Calculated properties

SG4 predicts that InAl3P2SbAs [Amm2] (at 4.5 gigapascals) (remark: without LO-TO splitting) has a maximum zone-center phonon frequency (no LO-TO splitting) of 433 cm⁻¹.
WC gives HfZr4 [Immm] ((010) plane strained biaxially by -2%) a density of states within about 0.2 eV of the Fermi energy of 0.957 states/eV per atom.
DFT-HSE06 gives InGeSb2 [R-3m] a lowest Γ-point phonon frequency excluding acoustic modes (imaginary reported as negative) of 80.28 cm⁻¹.
DFT-HSE06 predicts that AgGaCl3Br [P1] (remark: doubtful: two programs disagree under PBEsol) has a unit cell dimension a of 6.243 Å and a lattice constant b of 6.160 Å.
DFT-HSE06 predicts that cubic spinel CdIn2O4 has a lowest Γ-point phonon frequency excluding acoustic modes (imaginary reported as negative) of 90.12 cm⁻¹.
PET-MAD-S 1.6 (machine-learned potential) gives BaSrPF [P4/nmm] a lowest Γ-point phonon frequency excluding acoustic modes (imaginary reported as negative) of 33.74 cm⁻¹.
DFT (LDA) gives Ba2PdO4 [Cmmm] an E_form of -1.94 eV atom⁻¹.
DFT-HSE06 gives NbRu2 [Fd-3m] a calculated bandgap energy of 0.00 eV.